{"compound": "the W vacancy on Si-terminated C11b WSi2(112)", "system": "top atoms shifted to the lowest form found in the cut's own cell", "method": "DFT-PBEsol", "remark": "the same calculation in r2SCAN missed its lab check on pure metals' adatoms; its lowest form is Si vacancy plus W vacancy plus Si adatom; a lower path may exist; may depend on the cell's size; this form of the face wouldn't be stable in equilibrium; may not be converged with the cell's size", "activation energy of diffusion, formation plus migration (along [11-1], stoichiometric crystal at 300 °C) [eV]": 5.81, "activation energy of diffusion, formation plus migration (across [11-1], stoichiometric crystal at 300 °C) [eV]": 5.72}